Simulation summary

Calculations on LaU2O6 in #4 with r2SCAN+U yield an electron effective mass of 9.30 electron masses.

Calculations on SrCaF4 in #166 with r2SCAN meta-GGA yield an elastic constant (C11) of 126 GPa, an elastic constant (C12) of 56.8 GPa, an elastic constant (C13) of 59.0 GPa, an elastic constant (C33) of 128 GPa, an elastic constant (C44) of 44.3 GPa and an elastic constant (C14) of 7.1 GPa.